DFT results

Formula; Symmetry; Case; Method; Remark; Result
attack of two HF molecules in water that cleaves the Si–O bond of SiF3-OSiH3 (a molecular model of SiO2); -; 3 further explicit waters, etchant at 1 mol/L, its parts already together, associative path; LC-ωPBE-D3(BJ)/SMD//B3LYP-D4; this method missed its lab check; relative free energy of the product complex (PC) at 25 °C, with the sum of the isolated reactants set to zero 5.1 kJ/mol
gas-phase dissociative electron attachment e⁻ + SiH2(NHtBu) → SiH2⁻ + NHtBu; -; -; B2GP-PLYP-D3(BJ)//ωB97X-D3(BJ); not checked against measurements; thermodynamic energy threshold E_thr at 0 K 2.28 eV
pair of neutral Tc and Au atoms in vacuum; -; lowest electronic state found; scalar-relativistic r2SCAN; -; "excitation energy from the lowest to the next electron configuration found at 1.5 Å 0.17 eV; excitation energy from the lowest to the next electron configuration found at 1.6 Å 0.82 eV; excitation energy from the lowest to the next electron configuration found at 1.8 Å 0.29 eV; excitation energy from the lowest to the next electron configuration found at 2 Å 0.36 eV; excitation energy from the lowest to the next electron configuration found at 2.2 Å 0.49 eV"
clean anatase TiO2(001) with adsorbed HF; -; coverage 0.78 per nm², reacted: split into F (on Ti) and H (on O), 1 F-H bond opened; r2SCAN+rVV10; the real surface's reconstruction is left out; "QTAIM net charge on the adsorbate's original atoms -0.02 e; adsorption-induced vacuum level shift 0.44 eV"
the aqueous cleavage of the Si-N bond of Si(NHSiH3)3-NH2 (a cluster model of silicon nitride) by acid hydrolysis with H3O⁺; -; 3 further explicit waters, etchant at 1 mol/L, associative path; ωB97M-V/SMD//B3LYP-D4; this method missed its lab check; "ΔG(separated reactants → reactant complex) at 25 °C -14.0 kJ/mol; ΔG of TS1 for Si-O bond formation at 25 °C with respect to the separate reactants 15.3 kJ/mol; Gibbs energy of the addition intermediate at 25 °C measured from the isolated reactants 1.5 kJ/mol; G(TS2) − G(separated reactants) for Si–N bond breaking with H transfer at 25 °C 16.7 kJ/mol; relative free energy of the product complex (PC) at 25 °C, with the sum of the isolated reactants set to zero -71.3 kJ/mol"
an isolated pair of neutral B and Al atoms; -; lowest electronic state found; scalar-relativistic r2SCAN; -; "excitation energy from the lowest to the next electron configuration found at 1.3 Å 0.12 eV; excitation energy from the lowest to the next electron configuration found at 1.4 Å 0.56 eV; excitation energy from the lowest to the next electron configuration found at 1.5 Å 0.52 eV; excitation energy from the lowest to the next electron configuration found at 1.6 Å 0.53 eV; excitation energy from the lowest to the next electron configuration found at 1.8 Å 0.64 eV"
bare Mo(110); -; "surface Mo atom (bonded to 10 Mo, and to 2 C and Ru of the adsorbate; 0.1 Å above the adsorbate-free surface's top heavy atom; one of 2 alike) beside intact adsorbed Ru(EtCp)2, coverage 0.89 per nm²"; RPBE ΔSCF on r2SCAN+rVV10 geometries; "its lab check passed, but had no case like this; partly dissociated, with a bond stretched by over 18%"; "Mo 3d5/2 BE (vs. E_F, one-point calibration to experiment) 227.87 eV; Mo 3d5/2 BE shift from the substrate signal -0.03 eV"
aqueous cleavage of the Si-O bond of Si(OH)2-O in the ring Si(OH)2O(SiH2O)3 (a cluster model of SiO2) by HF2⁻; -; 3 further explicit waters, etchant at 1 mol/L, associative path; r2SCAN-D4/SMD//B3LYP-D4; "this method missed its lab check; the change with temperature is unreliable"; log10(k_Eyring/s⁻¹) per bond at 80 °C with 1 mol/L etchant 5.7
adsorption of HfCl4 on fluorinated wurtzite ZnO(0001) carrying 5.6 bridging F per square nanometre; -; coverage 0.92 per nm², intact; r2SCAN+rVV10; "the slab has an unscreened polarization field; a bond of the surface opens"; "deformation energy of the substrate 2.32 eV; distortion energy of the adsorbate, E_dist,ads 1.48 eV; ΔE_int of the deformed adsorbate and slab -6.79 eV; adsorption energy contribution from nonlocal vdW correlation -0.44 eV; change in zero-point energy upon adsorption 0.02 eV; harmonic wavenumber of the highest-frequency adsorbate mode 374 cm^-1"
reaction of adsorbed cyclopentadienyl to give adsorbed CHCHCHCHCH on the (10-11) surface of ruthenium; -; -; harmonic transition-state theory on RPBE//rev-vdW-DF2; -; "log10 k_fwd (s⁻¹) at 200 °C 7.2; log10 k_fwd (s⁻¹) at 300 °C 8.2; log10 k_fwd (s⁻¹) at 400 °C 9.0; log10 of the reverse rate constant in s⁻¹ at 300 °C 6.8"
reaction 3 CuAl2(s) + Al(CH3)3(g) → Al4C3(s) + 3 CuAl(s) + 9/2 H2(g); -; -; rev-vdW-DF2; this method missed its lab check, putting depositions too far uphill; "reaction energy (electronic) -0.13 eV; reaction free energy at 200 °C with each gas at 1 bar -2.18 eV; reaction free energy at 300 °C with each gas at 1 bar -2.44 eV; reaction free energy at 400 °C with each gas at 1 bar -2.70 eV"
an isolated pair of neutral Ne and P atoms; -; lowest electronic state found, spin-unrestricted; scalar-relativistic r2SCAN; -; "expectation value of the total spin-squared operator S² at r = 2.4 Å 3.75; expectation value of the total spin-squared operator S² at r = 2.6 Å 3.75; expectation value of the total spin-squared operator S² at r = 2.8 Å 3.75; expectation value of the total spin-squared operator S² at r = 3 Å 3.75"
shorted BaTiO3 FeCAP (P4mm phase, (001) orientation) with SrO-terminated SrRuO3(001) on both sides; -; 17 cation planes thick, ending in TiO2, cubic perovskite SrRuO3 strained to fit the film, abrupt single-domain model, with Al in place of all the outermost cations at its top interface, polarized toward the top interface; spin-polarized r2SCAN+rVV10 on geometries relaxed without spin; "the same calculation in HSE06 missed its lab check; sensitive to spin"; "electron Schottky barrier height with polarization pointing away from the interface 1.15 eV; electron barrier Φ_e at the interface with positive bound polarization charge 1.55 eV; Schottky barrier for holes Φ_Bp (P away from the contact) 1.08 eV; depth of the valence-band maximum below the electrode Fermi level (P toward the interface) 0.68 eV"
4H-carborundum; -; fluorine-vacancy pair (FC–VSi), 4H polytype, charge +1, spin 1, on the hexagonal site of Si and the quasi-cubic site of C, about Cs symmetry, nucleus: F with 2 Si at 1.88 Å, part of the defect, 3.27 Å from the atom with the most spin; r2SCAN on HSE06 geometries; -; net spin within the atom's Voronoi cell 0.003 electrons
Al(CH3CH(CH2)CH3)(acac) adsorbed on Al/Ni-terminated NiAl(110); -; acac: acetylacetonate; r2SCAN+rVV10//rev-vdW-DF2; the same calculation in rev-vdW-DF2 missed its lab check; energy of formation from Al(s), CH4(g), H2O(g) and H2(g) 5.38 eV
clean W(110) vs. a-Si3N4, σ(NH2) = 4.3 nm⁻², σ(NH) = 4.3 nm⁻²; -; "initial uptake of (tert-butylimido)tris(dimethylamido)tantalum after the inhibitor (dimethylamino)trimethylsilane (100 Pa; a layer with a one-molecule gap in each cell wherever it stays), precursor at 10 Pa"; transition-state theory on rev-vdW-DF2//r2SCAN+rVV10 (no better than guessing on published processes); "this method missed its lab check on sticking probabilities; first steps on ideal surfaces, not a film's selectivity; one patch of a glass that a learned potential made; the limits are for a further step that takes 1 s or no time; the slab has a lower form; this approach missed its lab check on selectivity; uptake on W(110) is rough"; "lower bound on log10 of the ratio of uptake rates, W(110) to Si3N4, at 150 °C 0.1; lower bound on log10 of the ratio of uptake rates, W(110) to Si3N4, at 250 °C -2.8; lower bound on log10 of the ratio of uptake rates, W(110) to Si3N4, at 350 °C -4.7; log10(uptake rate on W(110) / uptake rate on Si3N4) at 150 °C, upper limit 3.4; log10(uptake rate on W(110) / uptake rate on Si3N4) at 250 °C, upper limit 3.8; log10(uptake rate on W(110) / uptake rate on Si3N4) at 350 °C, upper limit 2.9"
amorphous In-Ga-Zn oxide (In:Ga:Zn = 4:2:3); -; "Ga atom (bonded to 5 O; 3.21 Å from the defect) at an O vacancy holding one H (charge -1; as H on metal; the missing O was bonded to 2 In and 1 Ga; nearest metals Ga at 1.7 Å, In at 2.1 Å, Zn at 2.7 Å, In at 3.4 Å and Zn at 3.5 Å)"; DFT-r2SCAN; "not checked against measurements; a learned potential made the glass; it may ionize in a larger cell; metals trap two of the electrons, and in HSE06 such forms are almost never as stable as charge +1; includes a lasting rearrangement of the glass; without the cell's charged background, about 0.2 eV higher per unit of positive charge; with the core hole its sign may differ"; "initial-state ΔBE(Ga 1s) vs. the Ga mean in the defect-free film 0.37 eV; Ga 1s binding energy shift without final-state effects, relative to the same atom in the absence of the defect 0.06 eV"
dissociative electron attachment to gas-phase WClBr3 yielding WClBr2⁻ + Br; -; -; r2SCAN-D4//ωB97X-D3(BJ); not checked against measurements; thermodynamic energy threshold E_thr at 0 K 1.58 eV
amorphous gallium zinc oxide with an atomic Ga:Zn ratio of 1:2; -; "O atom (bonded to 2 Ga and 1 Zn; 3.58 Å from the defect) at interstitial H (charge -1; as H on metal; nearest metals Ga at 1.5 Å, Zn at 2.2 Å, Zn at 2.3 Å, Zn at 2.9 Å and Zn at 3.4 Å)"; LAK on r2SCAN geometries; "such values missed their lab check; a learned potential made the glass; usually not the lowest form at this charge"; NQCC C_Q for ¹⁷O 4.72 MHz
wurtzite beryllium monoxide; P6_3mc; copper interstitial (Cu_i); r2SCAN with HSE06 band edges; "a lower state may be missing; less sure for a partly filled d or f shell; the carriers may be the host's own; the host's gap may be too narrow"; "(2+/+) thermodynamic transition level above the valence band edge 2.20 eV; (2+/+) thermodynamic transition level below the conduction band edge 7.36 eV; (+/−) thermodynamic transition level above the valence band edge 7.43 eV; (+/−) thermodynamic transition level below the conduction band edge 2.14 eV"
diamond cubic Si; Fd-3m; Se on Si's site, charge +1, spin 1/2, about Td symmetry, nucleus: Si with 4 Si at 2.36 Å, 4.5 Å from the atom with the most spin, mean of 6 alike; r2SCAN on HSE06 geometries; -; net spin within the atom's Voronoi cell 0.000 electrons
CH3CC* dissociation to CH2CC* + H* on Ni-terminated δ-Ni2Si(100) (cell axes ordered b < a < c); -; -; harmonic transition-state theory on r2SCAN+rVV10//rev-vdW-DF2; the same calculation in rev-vdW-DF2 missed its lab check on barriers; "log10 k_fwd (s⁻¹) at 200 °C 3.8; log10 k_fwd (s⁻¹) at 300 °C 5.1; log10 k_fwd (s⁻¹) at 400 °C 6.0; log10 of the reverse rate coefficient in s⁻¹ per surface site at 300 °C, for unit coverages of the reacting species 8.6"
gaseous W(NO)⁻; -; triplet, anion of: nitrosyltungsten; ωB97X-D3(BJ); a ground state's spin is unsure; zero-point vibrational energy (ZPVE) 0.177 eV
gaseous La(iPrCp)2; -; name: bis(isopropylcyclopentadienyl)lanthanum; PBE0-D3(BJ)//ωB97X-D3(BJ); "not checked against measurements; a ground state's spin is unsure"; "adiabatic electron affinity 0.45 eV; vertical electron detachment energy of the anion 0.45 eV"